DFT results

r²SCAN+rVV10 gives orthorhombic SnScAgSe3 (space group #62) a formation energy of -0.9 eV/atom.

DFT (r2SCAN) gives tetragonal SnZn2AuCa (space group #107) a reflectance (450 nm) of 57 %, a reflectance (550 nm) of 55 %, a reflectance (633 nm) of 55 % and a reflectance (650 nm) of 53 %.

DFT (r2SCAN) predicts that orthorhombic PdCa4 (space group #72) has a states at the Fermi level of 0.75 per eV per atom.

r²SCAN+rVV10 shifted to the HSE06 gap gives triclinic SnRb2Se2S (space group #2) a refractive index at 589 nm (at 9° from a) of 2.02, a refractive index at 589 nm (at 30° from c) of 2.17 and a refractive index at 589 nm (at 35° from b) of 2.26.

r²SCAN+U gives Fe2Cr(PO4)3 (space group R-3c) an electron density of states mass of 12 m_e, an effective density of conduction states at 300 K of 1e+21 per cm³, a distance to the next conduction band of its spin of 0.00 eV, a hole mass of 7.0 m_e, a hole density of states mass of 12 m_e and an effective density of valence states at 300 K of 1.1e+21 per cm³.

hybrid DFT (HSE06) predicts that triclinic C10H11N3O3 (space group #2) has a theoretical least direct gap of 3.34 eV and a theoretical band gap with spin-orbit coupling of 3.24 eV.

r²SCAN+rVV10 predicts that orthorhombic La3BaSe4 (space group #65) has a nearest neighbours (La–Se) of 3.02 Å and a nearest neighbours (Ba–Se) of 3.17 Å.

r²SCAN+U predicts that NiTi3Sb2(PO4)6 (space group R3) has a sizes of spin moments (with spin-orbit coupling, Ni) of 1.70 μB and a net spin moment (with spin-orbit coupling) of 4.00 μB per formula unit.

DFT (r2SCAN) gives tetragonal GaZn3Au4Sr2 (space group #115) a quadrupole coupling size (Ga) of 1.73 MHz and a highest NQR line (Ga) of 0.863 MHz.

r²SCAN+rVV10 gives orthorhombic C14H10CdN6Zn (space group #66) a mean Bader charge (Cd) of 1.37 e, a mean Bader charge (Zn) of 1.09 e, a mean Bader charge (C) of 0.37 e, a mean Bader charge (N) of -1.41 e and a mean Bader charge (H) of 0.08 e.

DFT (r2SCAN) gives MgNiRh (space group Imma) a nearest neighbours (Ni–Ni) of 2.38 Å, a nearest neighbours (Ni–Rh) of 2.47 Å and a nearest neighbours (Mg–Rh) of 2.84 Å.

r²SCAN+rVV10 predicts that orthorhombic ZnCeBa2S5 (space group #36) has a volume of 26 Å³/atom.